First-principles data

[HSE06] YNiAs [P63/mmc]: incompressibility = 117 GPa
[BEEF-vdW] CaCsP [P4/nmm]: incompressibility = 21 GPa
[SevenNet-l3i5 (machine-learned potential)] Ni2LuMgP2 [P-3m1]: incompressibility = 104 GPa
[PBEsol] InCo3Mg2 [Cmmm]: incompressibility = 118 GPa
[rVV10] ScClBr2 [C2/m]: incompressibility = 16 GPa
[PET-MAD-S 1.6 (machine-learned potential)] AlPd5 [C2/m]: incompressibility = 168 GPa
[MACE-MPA-0 (machine-learned potential)] PdFe4Hf [F-43m]: incompressibility = 192 GPa
[PBEsol] LiCaTeI [R3m]: incompressibility = 17 GPa